DFT results

| Formula | System | Theory | Remark | Result |
|---|---|---|---|---|
| In2O3 with an amorphous structure | In atom (bonded to 5 O; 2.72 Å from the defect) at an O vacancy (charge +2; the missing O was bonded to 3 In; nearest metals In at 2.2 Å, In at 2.6 Å, In at 2.7 Å, In at 3.4 Å and In at 3.7 Å) | DFT (r2SCAN) | such values missed their lab check, which had only other elements; a learned potential made the glass; includes a lasting rearrangement of the glass | nuclear quadrupole interaction constant C_Q(¹¹⁵In) 238 MHz; asymmetry parameter of the nuclear quadrupole interaction 0.60 |
| amorphous 5:1:6 indium-gallium-zinc oxide | In atom (neighbours O at 2.07, 2.08 and 2.10 Å; H at 1.71 Å; nearest metal In at 3.15 Å; 1.71 Å from the defect) at an O vacancy holding one H (charge +1; as H on metal; the missing O was bonded to 4 In; nearest metals In at 1.9 Å, In at 2.3 Å, In at 2.3 Å, In at 2.4 Å and In at 3.8 Å) | DFT (r2SCAN) | such values missed their lab check, which had only other elements; a learned potential made the glass | nuclear quadrupole interaction constant C_Q(¹¹⁵In) -368 MHz; asymmetry parameter of the nuclear quadrupole interaction 0.80 |
| amorphous indium-zinc oxide (1:1 In:Zn) | In atom (bonded to 5 O; 3.69 Å from the defect) at interstitial H (charge -1; as H on metal; nearest metals Zn at 1.7 Å, In at 1.8 Å, Zn at 2.7 Å, Zn at 2.8 Å and Zn at 2.8 Å) | LAK on r2SCAN geometries | such values missed their lab check, which had only other elements; a learned potential made the glass; usually not the lowest form at this charge; the sign means little, as η is near 1 | nuclear quadrupole interaction constant C_Q(¹¹⁵In) 254 MHz |
| amorphous InGaZnO4 of low density (4.75 g/cm³) | In atom (bonded to 5 O at 2.04 to 2.36 Å), defect-free, quenched sample 1 | r2SCAN with semicore states | such values missed their lab check, which had only other elements; a learned potential made the glass | nuclear quadrupole interaction constant C_Q(¹¹⁵In) 278 MHz |